Simulation summary

a bilayer of WSiGeN4 (N-Ge-N-W-N-Si-N from the bottom) on WSi2N4 in AbBcBbA CbBaBbC stacking, sites lettered from the bottom, anions in capitals, strained to a common lattice / r2SCAN+rVV10 (remark: not checked against measurements) / relative energy with respect to AbBcBbA BaAcAaB stacking 39.63 meV per unit cell / interlayer spacing d (between the facing atomic planes) 3.031 Å / electrostatic potential difference (vacuum above minus vacuum below) 531.8 mV / interlayer shear mode of rigid layers 9.3 cm-1 / wavenumber of the rigid-layer breathing mode 26.2 cm-1 / areal density of electrons transferred from the bottom to the top layer 0.56 ×10¹² cm⁻²